* unmodified copper (100), ordered monolayer of the thiol C12H23F3S (R-SH → RS* + ½ H2, R = 12,12,12-trifluorododecyl), coverage 3.16 molecules nm⁻², 1 per surface cell: rev-vdW-DF2 (remark: not checked against measurements; without the metal adatoms that real thiolates bind) average reaction energy per adsorbate (uncoated surface and gas as reference, negative = favourable) -2.43 eV, energy change per unit area on reaction of the gas with the uncoated surface (negative if energy is released) -7.7 eV/nm²